First-principles data

[r2SCAN meta-GGA] Pb2MgReO6 (space group Fm-3m): atomic volume = 12.6 Å^3/atom
[r²SCAN+rVV10] ZnMnSe2 (space group #33): atomic volume = 23.5 Å^3/atom
[r²SCAN+U] melilite-type Ba2FeGe2O7: atomic volume = 16.6 Å^3/atom
[r²SCAN+U] Na3FePtO5 (space group #12): density = 5.98 g cm⁻³, energy relative to competing phases = 54 meV atom⁻¹
[r2SCAN meta-GGA] Ca5SiAs2 (space group #40): atomic volume = 27.0 Å^3/atom
[r2SCAN meta-GGA] Cs2ScInF6 (space group #225): density = 4.43 g cm⁻³, energy relative to competing phases = 24 meV atom⁻¹, E_coh per atom = 4.60 eV atom⁻¹
[r2SCAN meta-GGA] Ba2CdZnO2S2 (space group I-4m2): atomic volume = 20.7 Å^3/atom
[HSE06 hybrid DFT] CuReN2 (space group #187): calculated direct gap Eg^dir = 1.39 eV